Relaxed structures from a DFT study of CH2NH adsorbed on Al/Ru-terminated RuAl(110)

They can include metastable forms and reference structures, such as a clean host or a free molecule. Learned potentials proposed many of the starting structures, and made any amorphous part.

A slab (Al32CH3NRu32), relaxed in rev-vdW-DF2 with the first 32 atoms held:
69
Lattice="10.3674 0 0 -3.4558 9.7744 0 0 0 22.5" pbc="T T F"
Ru 0.864 1.222 6
Al 3.456 1.222 6
Ru 6.048 1.222 6
Al 8.639 1.222 6
Al 0 3.665 6
Ru 2.592 3.665 6
Al 5.184 3.665 6
Ru 7.776 3.665 6
Ru -0.864 6.109 6
Al 1.728 6.109 6
Ru 4.32 6.109 6
Al 6.912 6.109 6
Al -1.728 8.553 6
Ru 0.864 8.553 6
Al 3.456 8.553 6
Ru 6.048 8.553 6
Al 0 0 8.116
Ru 2.592 0 8.116
Al 5.184 0 8.116
Ru 7.776 0 8.116
Ru -0.864 2.444 8.116
Al 1.728 2.444 8.116
Ru 4.32 2.444 8.116
Al 6.912 2.444 8.116
Al -1.728 4.887 8.116
Ru 0.864 4.887 8.116
Al 3.456 4.887 8.116
Ru 6.048 4.887 8.116
Ru -2.592 7.331 8.116
Al 0 7.331 8.116
Ru 2.592 7.331 8.116
Al 5.184 7.331 8.116
Ru 0.859 1.237 10.196
Al 3.449 1.218 10.214
Ru 6.044 1.232 10.207
Al 8.622 1.204 10.22
Al 0.004 3.674 10.22
Ru 2.599 3.664 10.218
Al 5.184 3.673 10.194
Ru 7.787 3.654 10.203
Ru -0.876 6.113 10.208
Al 1.72 6.097 10.212
Ru 4.316 6.129 10.239
Al 6.902 6.086 10.208
Ru 0.877 8.539 10.198
Ru 6.048 8.534 10.246
Al -1.717 8.577 10.19
Al 3.465 8.571 10.249
Al 5.098 0.075 12.278
Al 6.942 2.378 12.326
Ru 9.516 2.405 12.294
Ru 4.315 2.505 12.298
Ru 6.06 4.804 12.298
Al 8.65 4.835 12.344
Ru 0.855 4.88 12.307
Al 3.437 4.958 12.346
Ru -2.481 7.294 12.252
Al 0.047 7.338 12.348
Ru -0.898 9.772 12.306
Al 6.911 9.769 12.282
Al 1.73 2.448 12.356
Al 5.34 7.225 12.405
Ru 2.541 7.404 12.369
Ru 4.222 9.708 12.447
N 4.919 8.305 13.974
H 2.946 7.377 14.137
C 3.526 8.44 14.059
H 5.48 8.722 14.723
H 3.14 9.032 14.899

A slab (Al32CH3NRu32), relaxed in rev-vdW-DF2 with the first 32 atoms held:
69
Lattice="10.3674 0 0 -3.4558 9.7744 0 0 0 22.5" pbc="T T F"
Ru 0.864 1.222 6
Al 3.456 1.222 6
Ru 6.048 1.222 6
Al 8.639 1.222 6
Al 0 3.665 6
Ru 2.592 3.665 6
Al 5.184 3.665 6
Ru 7.776 3.665 6
Ru -0.864 6.109 6
Al 1.728 6.109 6
Ru 4.32 6.109 6
Al 6.912 6.109 6
Al -1.728 8.553 6
Ru 0.864 8.553 6
Al 3.456 8.553 6
Ru 6.048 8.553 6
Al 0 0 8.116
Ru 2.592 0 8.116
Al 5.184 0 8.116
Ru 7.776 0 8.116
Ru -0.864 2.444 8.116
Al 1.728 2.444 8.116
Ru 4.32 2.444 8.116
Al 6.912 2.444 8.116
Al -1.728 4.887 8.116
Ru 0.864 4.887 8.116
Al 3.456 4.887 8.116
Ru 6.048 4.887 8.116
Ru -2.592 7.331 8.116
Al 0 7.331 8.116
Ru 2.592 7.331 8.116
Al 5.184 7.331 8.116
Ru 0.854 1.22 10.202
Al 3.443 1.212 10.202
Ru 6.039 1.23 10.204
Al 8.634 1.214 10.216
Al 0.005 3.674 10.197
Al 5.19 3.679 10.205
Ru 7.781 3.654 10.203
Ru -0.863 6.114 10.208
Al 6.906 6.103 10.208
Ru 0.866 8.54 10.209
Ru 6.054 8.548 10.211
Al -1.733 8.557 10.205
Al 3.468 8.572 10.16
Ru 2.597 3.676 10.25
Al 1.722 6.109 10.268
Ru 4.294 6.114 10.261
Al 1.756 2.397 12.308
Ru 4.383 2.392 12.273
Al 6.967 2.412 12.342
Ru -0.84 2.459 12.285
Al -1.704 4.905 12.329
Ru 6.1 4.859 12.301
Ru -2.585 7.338 12.301
Al -0.022 7.335 12.306
Al 5.22 7.298 12.331
Ru 4.28 9.715 12.289
Ru -0.888 9.758 12.299
Al 1.69 9.772 12.337
Al 10.329 0.011 12.35
Al 3.556 4.801 12.429
Ru 0.861 4.875 12.374
Ru 2.562 7.416 12.407
N 2.34 5.051 13.917
C 2.348 6.451 14.275
H 2.146 4.385 14.675
H 3.294 6.782 14.748
H 1.491 6.744 14.9

A slab (Al32CH3NRu32), relaxed in rev-vdW-DF2 with the first 32 atoms held:
69
Lattice="10.3674 0 0 -3.4558 9.7744 0 0 0 22.5" pbc="T T F"
Ru 0.864 1.222 6
Al 3.456 1.222 6
Ru 6.048 1.222 6
Al 8.639 1.222 6
Al 0 3.665 6
Ru 2.592 3.665 6
Al 5.184 3.665 6
Ru 7.776 3.665 6
Ru -0.864 6.109 6
Al 1.728 6.109 6
Ru 4.32 6.109 6
Al 6.912 6.109 6
Al -1.728 8.553 6
Ru 0.864 8.553 6
Al 3.456 8.553 6
Ru 6.048 8.553 6
Al 0 0 8.116
Ru 2.592 0 8.116
Al 5.184 0 8.116
Ru 7.776 0 8.116
Ru -0.864 2.444 8.116
Al 1.728 2.444 8.116
Ru 4.32 2.444 8.116
Al 6.912 2.444 8.116
Al -1.728 4.887 8.116
Ru 0.864 4.887 8.116
Al 3.456 4.887 8.116
Ru 6.048 4.887 8.116
Ru -2.592 7.331 8.116
Al 0 7.331 8.116
Ru 2.592 7.331 8.116
Al 5.184 7.331 8.116
Ru 0.869 1.219 10.2
Al 3.46 1.237 10.213
Ru 6.049 1.204 10.247
Al 8.649 1.24 10.2
Al -0.005 3.657 10.216
Ru 2.58 3.671 10.201
Al 5.18 3.66 10.203
Ru 7.768 3.671 10.217
Ru -0.859 6.096 10.195
Al 1.742 6.131 10.239
Ru 4.313 6.104 10.225
Al 6.911 6.115 10.212
Al -1.73 8.538 10.194
Al 3.449 8.535 10.206
Ru 0.874 8.575 10.246
Ru 6.046 8.559 10.194
Ru 4.376 9.758 12.235
Al 10.352 0.003 12.329
Al 1.729 2.443 12.333
Ru 9.5 2.446 12.308
Ru 4.318 2.478 12.303
Ru 0.863 4.869 12.287
Al 3.453 4.893 12.342
Ru 6.053 4.869 12.298
Ru -2.568 7.333 12.303
Al -0.003 7.314 12.272
Al 5.229 7.305 12.314
Ru -0.923 9.773 12.272
Al 6.916 2.427 12.351
Al -1.723 4.893 12.354
Al 5.081 0.054 12.463
Ru 2.644 7.325 12.467
N 2.299 8.819 14.006
C 1.846 7.572 14.448
H 3.18 9.11 14.452
H 0.769 7.499 14.649
H 2.461 7.057 15.195

A slab (Al32CH3NRu32), relaxed in rev-vdW-DF2 with the first 32 atoms held:
69
Lattice="10.3674 0 0 -3.4558 9.7744 0 0 0 22.5" pbc="T T F"
Ru 0.864 1.222 6
Al 3.456 1.222 6
Ru 6.048 1.222 6
Al 8.639 1.222 6
Al 0 3.665 6
Ru 2.592 3.665 6
Al 5.184 3.665 6
Ru 7.776 3.665 6
Ru -0.864 6.109 6
Al 1.728 6.109 6
Ru 4.32 6.109 6
Al 6.912 6.109 6
Al -1.728 8.553 6
Ru 0.864 8.553 6
Al 3.456 8.553 6
Ru 6.048 8.553 6
Al 0 0 8.116
Ru 2.592 0 8.116
Al 5.184 0 8.116
Ru 7.776 0 8.116
Ru -0.864 2.444 8.116
Al 1.728 2.444 8.116
Ru 4.32 2.444 8.116
Al 6.912 2.444 8.116
Al -1.728 4.887 8.116
Ru 0.864 4.887 8.116
Al 3.456 4.887 8.116
Ru 6.048 4.887 8.116
Ru -2.592 7.331 8.116
Al 0 7.331 8.116
Ru 2.592 7.331 8.116
Al 5.184 7.331 8.116
Ru 0.872 1.246 10.246
Al 3.447 1.205 10.205
Ru 6.044 1.229 10.195
Al 8.635 1.208 10.194
Ru 2.592 3.649 10.247
Al 0.003 3.682 10.213
Al 5.191 3.685 10.201
Ru 7.779 3.664 10.2
Ru -0.878 6.115 10.201
Al 1.723 6.105 10.203
Ru 4.311 6.116 10.217
Al 6.905 6.102 10.216
Ru 0.856 8.549 10.226
Ru 6.05 8.54 10.195
Al -1.716 8.575 10.239
Al 3.453 8.559 10.212
Ru 4.372 2.429 12.235
Ru 7.795 0.004 12.303
Al 6.893 2.448 12.329
Ru 9.441 2.444 12.271
Al -1.728 4.889 12.334
Ru 0.86 4.925 12.303
Ru 6.043 4.893 12.308
Al -0.007 7.339 12.342
Ru 2.594 7.314 12.298
Ru 7.771 7.314 12.287
Al 1.769 9.75 12.315
Al 6.903 9.759 12.271
Al 3.459 4.872 12.351
Al 5.185 7.338 12.354
Al 1.623 2.501 12.463
Ru -0.816 9.771 12.466
N 2.291 1.488 14.007
C 1.832 0.242 14.445
H 3.171 1.775 14.455
H 0.754 0.173 14.642
H -1.014 9.497 15.193

A slab (Al32CH3NRu32), relaxed in rev-vdW-DF2 with the first 32 atoms held:
69
Lattice="10.3674 0 0 -3.4558 9.7744 0 0 0 22.5" pbc="T T F"
Ru 0.864 1.222 6
Al 3.456 1.222 6
Ru 6.048 1.222 6
Al 8.639 1.222 6
Al 0 3.665 6
Ru 2.592 3.665 6
Al 5.184 3.665 6
Ru 7.776 3.665 6
Ru -0.864 6.109 6
Al 1.728 6.109 6
Ru 4.32 6.109 6
Al 6.912 6.109 6
Al -1.728 8.553 6
Ru 0.864 8.553 6
Al 3.456 8.553 6
Ru 6.048 8.553 6
Al 0 0 8.116
Ru 2.592 0 8.116
Al 5.184 0 8.116
Ru 7.776 0 8.116
Ru -0.864 2.444 8.116
Al 1.728 2.444 8.116
Ru 4.32 2.444 8.116
Al 6.912 2.444 8.116
Al -1.728 4.887 8.116
Ru 0.864 4.887 8.116
Al 3.456 4.887 8.116
Ru 6.048 4.887 8.116
Ru -2.592 7.331 8.116
Al 0 7.331 8.116
Ru 2.592 7.331 8.116
Al 5.184 7.331 8.116
Ru 0.873 1.221 10.198
Al 3.462 1.227 10.21
Ru 6.054 1.21 10.203
Al -0.006 3.639 10.233
Ru 2.58 3.671 10.212
Al 5.171 3.664 10.204
Ru 7.78 3.667 10.21
Ru -0.851 6.098 10.216
Al 1.734 6.115 10.223
Ru 4.326 6.113 10.214
Al 6.923 6.115 10.207
Al -1.72 8.536 10.209
Ru 0.866 8.557 10.217
Al 3.455 8.554 10.203
Ru 6.032 8.552 10.195
Al 8.643 1.222 10.274
Al 6.826 2.5 12.238
Al -3.372 9.715 12.214
Ru 2.623 0.005 12.298
Al 1.685 2.445 12.336
Ru 4.283 2.459 12.301
Ru 0.833 4.885 12.306
Al 3.41 4.918 12.344
Ru 6.006 4.931 12.281
Ru -2.569 7.298 12.303
Ru 2.628 7.39 12.303
Al 5.203 7.379 12.35
Al 5.208 0.036 12.362
Al 8.621 4.843 12.354
Al 0.029 7.33 12.356
Ru 7.784 0.038 12.47
Ru 9.454 2.372 12.516
N 8.766 1.052 14.035
C 8.557 2.36 14.489
H 9.494 0.563 14.566
H 7.511 2.663 14.633
H 9.226 2.716 15.282
